Simulation summary

gaseous Hf(NHMe)4, name: tetrakis(methylamido)hafnium by ωB97X-D3(BJ) -> shortest Hf-N distance (center to ligand) 2.042 Å, longest Hf-N distance (center to ligand) 2.053 Å, smallest N-Hf-N angle 107 degrees, largest N-Hf-N angle 112 degrees
gaseous Hf(NMe2)4⁻, doublet, anion of: tetrakis(dimethylamido)hafnium (TDMAH) by ωB97X-D3(BJ) (remark: the ion is at best metastable) -> shortest Hf-N distance (center to ligand) 2.104 Å, longest Hf-N distance (center to ligand) 2.132 Å, smallest N-Hf-N angle 95 degrees, largest N-Hf-N angle 160 degrees